Crystal & Space group & System & Functional & V site moment, m(V) [μB] & Defect relaxation volume [Å³] & Minimum V-Si distance [Å] & Minimum V-W distance [Å] \\
\hline
tungsten silicide & I4/mmm & vanadium interstitial & r2SCAN & 0 & 22.9 & 2.27 & 2.42 \\